formula & symmetry & functional & volume per atom [Å³/atom] \\
\hline
Os$_4$Ga & No. 87 & MACE-MPA-0 (machine-learned potential) & 14.1 \\